Computed values

1. CdAlCrS4 [Imma]: HSE06 (remark: doubtful: it includes the strain energy of another functional's geometry) E_mix (ref. CdCr2S4 and CdAl2S4, both Fd-3m) -3.024 meV per atom
2. Sc2S2Se(100) surface [I-4m2], thickness t = 9.4 Å: r2SCAN valence band maximum below the vacuum level 5.7 eV
3. tetragonal SrTiO3(100) surface, thickness t = 5.6 Å: PBE+U (remark: doubtful: it includes the strain energy of another functional's geometry) surface energy 1.1 J/m²
4. ordered Si1.5Ge1.5N4 [C2]: r2SCAN+rVV10 (remark: doubtful: it includes the strain energy of another functional's geometry) E_f -0.7 eV per atom